Computed values

When the band of the Hf-O stretch of OH bonded to Hf and In (one mode per cell) at the reacting site after the step Hf-O-H* + InMe3 → Hf-O-InMe2* + CH4 (earlier: HfCl4 binds at O-H and loses Cl as HCl, then H2O replaces the grafted group's Cl with OH, releasing HCl (three times)) on α-cristobalite SiO2(101) with 4.9 single silanols per nm² (1.6 nm² cell) is calculated with rev-vdW-DF2 (remark: the product may have lower forms), the d_avg of the bonds involved in the stretching mode is 2.031 Å.